{"compound": "L10 CoPt", "space_group": "P4/mmm", "method": "DFT (r2SCAN)", "lowest E_f (antisite pair) [eV]": 0.51}
{"compound": "alpha-dibismuth tritelluride", "system": "elements: metals", "method": "DFT (r2SCAN)", "lowest E_f (antisite pair) [eV]": 1.45}
{"compound": "Fe-Co-Al compound FeCo3Al2", "space_group": "P-3m1", "system": "elements: metals", "method": "DFT (r2SCAN)", "lowest E_f (antisite pair) [eV]": 0.18}
{"compound": "rubidium sodium palladium antimonide (RbNaPdSb2)", "space_group": "Cmcm", "method": "r2SCAN+rVV10", "lowest E_f (antisite pair) [eV]": 0.87}
{"compound": "CuAu-I-type platinum manganese", "method": "DFT (r2SCAN)", "lowest E_f (antisite pair) [eV]": 1.86}
{"compound": "Sm2RhGe3", "space_group": "P63/mmc", "system": "elements: metals", "method": "DFT (r2SCAN)", "lowest E_f (antisite pair) [eV]": 1.11}
{"compound": "Fe-Ni compound Fe4Ni3", "space_group": "I4/mmm", "system": "elements: metals", "method": "DFT (r2SCAN)", "lowest E_f (antisite pair) [eV]": 0.36}
{"compound": "KGdMo2O8", "space_group": "P-1", "method": "DFT (r2SCAN)", "lowest E_f (antisite pair) [eV]": 0.70}
{"compound": "Nb3Sb2Te5", "space_group": "P42/mnm", "system": "elements: metals", "method": "DFT (r2SCAN)", "lowest E_f (antisite pair) [eV]": 0.00}
{"compound": "Ni-Pt compound Ni7Pt4", "space_group": "P-1", "method": "DFT (r2SCAN)", "lowest E_f (antisite pair) [eV]": -0.08}
{"compound": "Fe3Rh4Ge", "space_group": "P4/mmm", "method": "DFT (r2SCAN)", "lowest E_f (antisite pair) [eV]": 0.05}
{"compound": "Pr-Ni-Ga compound PrNiGa", "space_group": "Pnma", "method": "DFT (r2SCAN)", "lowest E_f (antisite pair) [eV]": 1.11}